DFT results

Mg2GeO4 (110) surface (Pbam), thickness t = 8.9 Å
functional: HSE
electron affinity (EA): 2.88 eV

SrCuInS3 (001) surface (P21/m), thickness t = 8.1 Å
functional: HSE
electron affinity (EA): 4.04 eV

CaSnO3 (Pnma), (100) surface, 5.7 Å film
functional: HSE
electron affinity (EA): 3.09 eV

Na2Cu2ZrS4 (C2/m), (001) surface, 13.0 Å film
functional: r²SCAN
electron affinity (EA): 2.48 eV